Calculated properties

The reaction Ru(acac)2(CO)2 → Ru(acac)2(CO)* + CO (Ru(acac)2(CO)2 = bis(acetylacetonato)dicarbonylruthenium) on TiN(111) capped by 1 ML O in the next-layer N positions, with one in three O bearing H (cell footprint 1.62 nm²) was studied in optB88-vdW//r²SCAN+rVV10 (remark: not checked against measurements), where its reaction energy to the adsorbed products, relative to the separated reactants equals -0.75 eV, its reaction energy including product desorption, relative to the separated reactants equals -0.42 eV and its by-product desorption energy equals 0.33 eV.

Within optB88-vdW//r²SCAN+rVV10, the reaction [C2H3O2]* + Mo(MeCp)(CO)2(NO) → [C2H3O2]Mo(MeCp)(CO)(NO)* + CO (Mo(MeCp)(CO)2(NO) = dicarbonyl(methylcyclopentadienyl)(nitrosyl)molybdenum) at a full inhibitor layer of acetic acid (bound by AcOH + OH* → C2H3O2* + H2O; 3.4 per nm²) on amorphous SiO2 with 4.1 OH per nm² (1.45 nm² cell) (remark: not checked against measurements; one patch of a glass that a learned potential made; the slab has a lower form) is found to have a reaction energy to the adsorbed products, relative to the separated reactants of 0.43 eV and a reaction energy including product desorption, relative to the separated reactants of 0.70 eV.

Within ωB97M-V//r²SCAN+rVV10, the reaction O-H* + MoCp2H2 → O-MoH(C5H5)2* + H2 (MoCp2H2 = bis(cyclopentadienyl)dihydridomolybdenum) on a-HfO2 (6.7 OH/nm²) (cell footprint 1.19 nm²) (remark: not checked against measurements; one patch of a glass that a learned potential made) is found to have a reaction energy to the adsorbed products, relative to the separated reactants of -0.15 eV, a reaction energy including product desorption, relative to the separated reactants of -0.09 eV, an annealed-surface reaction energy, separated reactants to separated products of -0.25 eV and a by-product desorption energy of 0.06 eV.

The reaction MoH2(C5H5)* + H2 → MoH3* + CpH on Si(100)-(2×1), with one H on each dimer atom, carrying the product of Si-H* + MoCp2H2 → Si-MoH2(C5H5)* + CpH (cell footprint 1.18 nm²) was studied in optB88-vdW//r²SCAN+rVV10 (remark: not checked against measurements; the precursor's own reaction is doubtful), where its reaction energy to the adsorbed products, relative to the separated reactants equals 0.20 eV, its reaction energy including product desorption, relative to the separated reactants equals 2.89 eV and its by-product desorption energy equals 2.69 eV.

The reaction Ru(tmm)(CO)3 → Ru(tmm)(CO)2* + CO* (Ru(tmm)(CO)3 = tricarbonyl(trimethylenemethane)ruthenium) at a full inhibitor layer of 1,2,4-triazole (bound by triazole → C2H2N3* + ½ H2; 5.4 per nm²) on Cu (111), bare (cell footprint 1.48 nm²) was studied in optB88-vdW//r²SCAN+rVV10 (remark: not checked against measurements; the inhibitors move aside, over an unknown barrier), where its reaction energy to the adsorbed products, relative to the separated reactants equals -0.22 eV.

The reaction [C6H5N]H* + Mo(NtBu)2(NMe2)2 → [C6H5N]Mo(NtBu)2(NMe2)* + HNMe2 (Mo(NtBu)2(NMe2)2 = bis(tert-butylimido)bis(dimethylamido)molybdenum) at a full inhibitor layer of aniline (bound by aniline → C6H6N* + ½ H2; 2.7 per nm²) on W (110), bare (cell footprint 1.48 nm²) was studied in optB88-vdW//r²SCAN+rVV10 (remark: not checked against measurements), where its reaction energy to the adsorbed products, relative to the separated reactants equals -1.38 eV and its reaction energy including product desorption, relative to the separated reactants equals -0.69 eV.

Within rev-vdW-DF2//r²SCAN+rVV10, the reaction Ru(tmm)(CO)3 → Ru(tmm)(CO)2* + CO* (Ru(tmm)(CO)3 = tricarbonyl(trimethylenemethane)ruthenium) at a full inhibitor layer of 1-octanethiol (bound by OctSH → C8H17S* + ½ H2; 5.7 per nm²) on bare Ru(0001) (1.57 nm² cell) (remark: not checked against measurements; the inhibitors move aside, over an unknown barrier) is found to have a reaction energy to the adsorbed products, relative to the separated reactants of 2.10 eV.